| formula | symmetry | functional | density [g/cm³] | energy above competing phases [meV/atom] | cohesive energy [eV/atom] |
|---|---|---|---|---|---|
| F3 Mg1 N1 Zn2 | P4/mmm, No. 123 | r²SCAN | 4.92 | 152 | 3.80 |